First-principles data

HSE06 ΔSCF on r2SCAN geometries run on amorphous Ga-Zn oxide (Ga:Zn = 1:5), Zn atom (with a share of the trapped electrons; neighbours O at 1.94, 2.04 and 2.08 Å; nearest metal Zn at 2.40 Å; 4.01 Å from the defect) at interstitial H (charge -1; as a hydroxyl; nearest metals Zn at 2.3 Å, Zn at 2.3 Å, Ga at 2.4 Å, Zn at 2.4 Å and Zn at 2.6 Å) (remark: not checked against measurements; a learned potential made the glass; it may ionize in a larger cell; metals trap two of the electrons, and in HSE06 such forms are almost never as stable as charge +1; without the cell's charged background, about 0.2 eV higher per unit of positive charge) finished: zinc 2p core-level binding energy minus its mean value in the film without defects = -0.75 eV